DFT results

- 2H-AlN, vacancy–carbon complex (V_Al–C_N), μ_tot(q = 0) = 0 μB, μ_tot(q = -1) = 1 μB, q = 0 in a metastable atomic configuration: HSE06 hybrid DFT (remark: one charge is never the lowest (negative U); the same atoms are lower as another defect; a lower electronic state was found; such barriers missed their lab check, and real ones can be far lower) hole capture barrier E_b (classical, CCD, initial charge state q = -1) 0.01 eV, Marcus activation energy for hole capture by the defect in charge state -1 0.01 eV
- orthorhombic HfO2 [Pca21], substitutional silicon on the hafnium site, μ_tot(q = -1) = 1 μB, μ_tot(q = -2) = 0 μB: HSE06 hybrid DFT (remark: such barriers missed their lab check, and real ones can be far lower) classical barrier for electron capture at charge state -1 (configuration-coordinate diagram) 0.00 eV, Marcus electron-capture barrier, q = -1 0.01 eV
- diamond cubic Si [Fd-3m], Al on Si's site next to B on Si's site, net spin 0 μB at charge 0 and 1 μB at charge -1: HSE06 hybrid DFT (remark: the carrier changes its orbital on the way; from an extrapolated curve; such barriers missed their lab check, and real ones can be far lower) classical barrier for electron capture at charge state 0 (configuration-coordinate diagram) 1.01 eV
- HfZrO4 [Pc], S on O's site, on the O site with 2 Hf + 1 Zr neighbours at a mean 2.11 Å, net spin 1 μB at charge +3 and 0 μB at charge +2, in a metastable form at charge +3: r2SCAN meta-GGA (remark: one charge is never the lowest (negative U); one charge would lose its carrier to a band; from an extrapolated curve; such barriers missed their lab check, and real ones can be far lower) classical barrier for electron capture at charge state +3 (configuration-coordinate diagram) 2.10 eV
- 4H-SiC, substitutional vanadium on the silicon site next to substitutional scandium on the silicon site, Si_k–Si_k site pair, M(q = 0) = 0 μ_B, M(q = -1) = 1 μ_B, with the q = 0 state metastable: HSE06 hybrid DFT (remark: such barriers missed their lab check, and real ones can be far lower) classical barrier for electron capture at charge state 0 (configuration-coordinate diagram) 1.06 eV, Marcus electron-capture barrier, q = 0 1.01 eV, hole capture barrier E_b (classical, CCD, initial charge state q = -1) 1.15 eV, Marcus activation energy for hole capture by the defect in charge state -1 1.04 eV
- α-Al2O3 [R-3c], vacancy–carbon complex (V_O–C_Al), μ_tot(q = -1) = 2 μB, μ_tot(q = -2) = 1 μB: r2SCAN meta-GGA (remark: the same atoms are lower as another defect; it has rearranged away from the named sites; from an extrapolated curve; such barriers missed their lab check, and real ones can be far lower) hole capture barrier E_b (classical, CCD, initial charge state q = -2) 0.89 eV
- anatase TiO2 [I41/amd], substitutional zinc on the titanium site, μ_tot(q = -1) = 1 μB, μ_tot(q = -2) = 0 μB: r2SCAN meta-GGA (remark: one charge is never the lowest (negative U); the host also self-traps holes; from an extrapolated curve; such barriers missed their lab check, and real ones can be far lower) hole capture barrier E_b (classical, CCD, initial charge state q = -2) 0.12 eV, Marcus activation energy for hole capture by the defect in charge state -2 0.14 eV
- α-GaN, vacancy–zinc complex (V_N–Zn_Ga), μ_tot(q = +1) = 1 μB, μ_tot(q = 0) = 0 μB: r2SCAN meta-GGA (remark: one charge is never the lowest (negative U); such barriers missed their lab check, and real ones can be far lower) classical barrier for electron capture at charge state +1 (configuration-coordinate diagram) 0.39 eV, hole capture barrier E_b (classical, CCD, initial charge state q = 0) 0.07 eV
- zinc-blende CdTe [F-43m], Re on Cd's site, net spin 1 μB at charge +2 and 0 μB at charge +1: HISS (remark: such barriers missed their lab check, and real ones can be far lower) classical barrier for electron capture at charge state +2 (configuration-coordinate diagram) 1.59 eV, Marcus electron-capture barrier, q = +2 2.09 eV, hole capture barrier E_b (classical, CCD, initial charge state q = +1) 0.02 eV, Marcus activation energy for hole capture by the defect in charge state +1 0.01 eV
- beta-Ga2O3, vacancy–sulfur complex (V_O–S_O), O sites: CN = 3 to Ga, d_avg = 1.91 Å, and CN = 4 to Ga, d_avg = 2.01 Å, M = 1 μB (q = +3), 0 μB (q = +2): DD-r2SCAN (remark: one charge is never the lowest (negative U); the same atoms are lower as another defect; the pair isn't bound at some charges; the host also self-traps holes; such barriers missed their lab check, and real ones can be far lower) hole capture barrier E_b (classical, CCD, initial charge state q = +2) 0.00 eV, Marcus activation energy for hole capture by the defect in charge state +2 0.01 eV